DFT results

## V_O–S complex near the a-HfO2/a-In2O3 interface, 1.0 Å from interface 1 on the amorphous HfO2 side
HISS results
remark: one site in one model; a lower structure may be missing; not checked against measurements
binding energy of S relative to a free S atom (positive if bound), charge state +2 before and after binding: 3.00 eV
energy released on binding a free S atom, with the Fermi level at the valence-band maximum of amorphous In2O3: 5.95 eV
Eb(S) at EF = midgap of a-In2O3 (vs. free S atom, Eb > 0 means bound): 3.00 eV
detachment energy of sulfur as a free atom when the Fermi level lies at the conduction band edge of amorphous In2O3: 4.44 eV